Calculated properties

compound; symmetry; theory; per-atom electron population of the occupied K(3p) states; occupied K 3p band centre relative to the VBM [eV]; per-atom electron population of the occupied Am(6d) states; occupied Am 6d band centre relative to the VBM [eV]; per-atom electron population of the occupied Am(5f) states; occupied Am 5f band centre relative to the VBM [eV]
NbAm2KO6; C2/m; DFT (r2SCAN); 5.9; -14.11; 1.1; -4.58; 6.2; -0.69